amorphous InGaZnO4 (cooled at 3 K/ps), O atom (bonded to 1 Ga and 2 Zn; 3.80 Å from the defect) at interstitial H (charge -1; as a hydroxyl; nearest metals Ga at 2.6 Å, Ga at 2.6 Å, Zn at 3.1 Å, Zn at 3.1 Å and Zn at 3.2 Å) by r2SCAN meta-GGA (remark: such values missed their lab check; a learned potential made the glass; metals trap two of the electrons, and in HSE06 such forms are almost never as stable as charge +1; includes a lasting rearrangement of the glass) => ¹⁷O quadrupole coupling C_Q (eQV_zz/h) 5.40 MHz, asymmetry parameter of the nuclear quadrupole interaction 0.36